Task: estimate the DFT (r2SCAN) result for NdRh2Si2 (I4/mmm, no. 139).
Answer: Rh-site V_zz -2.44 ×10²¹ V/m², EFG asymmetry parameter η at the Rh site 0.00, Si-site V_zz 1.57 ×10²¹ V/m² and EFG asymmetry parameter η at the Si site 0.00

Task: estimate the DFT (r2SCAN) result for Fr2TlCuF6 (Fm-3m).
Answer: Fr-site V_zz 0.041 ×10²¹ V/m², EFG asymmetry parameter η at the Fr site 0.00, Tl-site V_zz -0.64 ×10²¹ V/m², EFG asymmetry parameter η at the Tl site 0.00, Cu-site V_zz 0.014 ×10²¹ V/m² and EFG asymmetry parameter η at the Cu site 0.00

Q: What does r²SCAN+rVV10 give for Y2ScZrBi4 (P2/m, no. 10)?
A: The Sc-site V_zz is 0.47 ×10²¹ V/m², the EFG asymmetry parameter η at the Sc site is 0.70, the size of the Sc NMR quadrupolar coupling C_Q is 2.50 MHz, the highest nuclear quadrupole resonance frequency of scandium is 0.508 MHz, the Zr-site V_zz is 1.04 ×10²¹ V/m² and the EFG asymmetry parameter η at the Zr site is 0.46.

Q: What does DFT (r2SCAN) give for Ag4In3Sn2 (C2/m)?
A: The Sn-site V_zz is -7.01 ×10²¹ V/m² and the EFG asymmetry parameter η at the Sn site is 0.33.

Task: estimate the DFT (r2SCAN) result for MgRuSn4 (I4/mcm, no. 140).
Answer: Mg-site V_zz -2.31 ×10²¹ V/m², EFG asymmetry parameter η at the Mg site 0.00, size of the Mg NMR quadrupolar coupling C_Q 11.1 MHz, highest nuclear quadrupole resonance frequency of magnesium 3.33 MHz, Ru-site V_zz -0.72 ×10²¹ V/m² and EFG asymmetry parameter η at the Ru site 0.00

Q: What does r²SCAN+rVV10 give for YMgSb2 (P4/nmm, no. 129)?
A: The Y-site V_zz is -2.00 ×10²¹ V/m², the EFG asymmetry parameter η at the Y site is 0.00, the Mg-site V_zz is -0.05 ×10²¹ V/m², the EFG asymmetry parameter η at the Mg site is 0.00, the size of the Mg NMR quadrupolar coupling C_Q is 0.253 MHz and the highest nuclear quadrupole resonance frequency of magnesium is 0.076 MHz.

Task: estimate the DFT (r2SCAN) result for Ta2Ga3 (C2/m, no. 12).
Answer: Ta-site V_zz -22.8 ×10²¹ V/m², EFG asymmetry parameter η at the Ta site 0.20, size of the Ta NMR quadrupolar coupling C_Q 1750 MHz and highest nuclear quadrupole resonance frequency of tantalum 374 MHz

Task: estimate the DFT (r2SCAN) result for Cu5As (P-62m, no. 189).
Answer: As-site V_zz -4.74 ×10²¹ V/m², EFG asymmetry parameter η at the As site 0.00, size of the As NMR quadrupolar coupling C_Q 35.6 MHz and highest nuclear quadrupole resonance frequency of arsenic 17.8 MHz

Q: What does DFT (r2SCAN) give for Ca3InN3 (P21/c)?
A: The In-site V_zz is -13.7 ×10²¹ V/m², the EFG asymmetry parameter η at the In site is 0.61, the size of the In NMR quadrupolar coupling C_Q is 256 MHz and the highest nuclear quadrupole resonance frequency of indium is 41.4 MHz.

Task: estimate the DFT (r2SCAN) result for CaCo2N2 (I4/mcm, no. 140).
Answer: Ca-site V_zz 0.50 ×10²¹ V/m², EFG asymmetry parameter η at the Ca site 0.00, size of the Ca NMR quadrupolar coupling C_Q 0.496 MHz, highest nuclear quadrupole resonance frequency of calcium 0.106 MHz, Co-site V_zz -3.29 ×10²¹ V/m² and EFG asymmetry parameter η at the Co site 0.60

Task: estimate the DFT (r2SCAN) result for SrRh6SiP3 (P-6m2, no. 187).
Answer: Sr-site V_zz -2.35 ×10²¹ V/m², EFG asymmetry parameter η at the Sr site 0.00, size of the Sr NMR quadrupolar coupling C_Q 17.3 MHz, highest nuclear quadrupole resonance frequency of strontium 2.89 MHz, Si-site V_zz -0.23 ×10²¹ V/m² and EFG asymmetry parameter η at the Si site 0.00

Task: estimate the r²SCAN+U result for BiMn7O12 (C2/m).
Answer: Bi-site V_zz 3.80 ×10²¹ V/m², EFG asymmetry parameter η at the Bi site 0.78, size of the Bi NMR quadrupolar coupling C_Q 38.8 MHz and highest nuclear quadrupole resonance frequency of bismuth 6.14 MHz

Task: estimate the r²SCAN+rVV10 result for Zn2SbBr (I-42d).
Answer: Zn-site V_zz -11.6 ×10²¹ V/m², EFG asymmetry parameter η at the Zn site 0.25, size of the Zn NMR quadrupolar coupling C_Q 34.3 MHz, highest nuclear quadrupole resonance frequency of zinc 10.2 MHz, Sb-site V_zz -1.01 ×10²¹ V/m² and EFG asymmetry parameter η at the Sb site 0.00

Q: What does r²SCAN+rVV10 give for ordered K0.5Na0.5I (R-3m, no. 166)?
A: The K-site V_zz is -0.48 ×10²¹ V/m², the EFG asymmetry parameter η at the K site is 0.00, the size of the K NMR quadrupolar coupling C_Q is 0.704 MHz, the highest nuclear quadrupole resonance frequency of potassium is 0.352 MHz, the Na-site V_zz is 0.109 ×10²¹ V/m² and the EFG asymmetry parameter η at the Na site is 0.00.

Q: What does DFT (r2SCAN) give for Ta2V4C3As3 (C2/c, no. 15)?
A: The Ta-site V_zz is -0.80 ×10²¹ V/m², the EFG asymmetry parameter η at the Ta site is 0.90, the size of the Ta NMR quadrupolar coupling C_Q is 61.0 MHz and the highest nuclear quadrupole resonance frequency of tantalum is 11.9 MHz.

Task: estimate the DFT (r2SCAN) result for Sr2Mg4GaSn3 (P-4m2, no. 115).
Answer: Sr-site V_zz 1.77 ×10²¹ V/m², EFG asymmetry parameter η at the Sr site 0.34, size of the Sr NMR quadrupolar coupling C_Q 13.0 MHz, highest nuclear quadrupole resonance frequency of strontium 2.15 MHz, Ga-site V_zz -10.6 ×10²¹ V/m² and EFG asymmetry parameter η at the Ga site 0.00